Within r²SCAN, La2Pd2Al (P4/mbm) is found to have a La-5d N(E_F) per eV per La atom of 0.71, a La-4f N(E_F) per eV per La atom of 0.10, a Pd-4d N(E_F) per eV per Pd atom of 0.13 and an Al-3p N(E_F) per eV per Al atom of 0.75.
SrNi2Ge (P63/mmc) was studied in r²SCAN, where its Sr-4d N(E_F) per eV per Sr atom equals 0.30, its Ni-3d N(E_F) per eV per Ni atom equals 0.59, its Ge-4s N(E_F) per eV per Ge atom equals 0.022 and its Ge-4p N(E_F) per eV per Ge atom equals 0.40.